Computed values

hydroxylated α-cristobalite SiO₂(101) (4.9 OH/nm², single silanols), etch step (*O)SiF(CH3)2 + H2O(g) → *OH + SiF(CH3)2(OH)(g) (H2O breaking the last Si-O back bond), lateral cell size: 1.63 nm²; HSE06-D3(BJ)//r2SCAN+rVV10 with a ωB97M-V cluster correction (remark: r2SCAN+rVV10 missed its lab check on barriers); E_act (adsorbed reactants → TS): 1.63 eV; transition-state energy minus the sum of the isolated reactant energies: 0.98 eV; reverse activation energy relative to the adsorbed products: 1.27 eV
H-terminated Ge(111) (one H per surface Ge atom), etch step (*Ge)2Ge(OH)2 + H2O(g) → (*Ge)Ge(OH)3 + *GeH (H2O breaking the Ge-Ge back bond; once the site has reacted with 1 H2O), lateral cell size: 1.25 nm²; HSE06-D3(BJ)//r2SCAN+rVV10 (remark: r2SCAN+rVV10 missed its lab check on barriers); E_act (adsorbed reactants → TS): 1.71 eV; transition-state energy minus the sum of the isolated reactant energies: 1.24 eV; energy barrier for the reverse reaction: 0.93 eV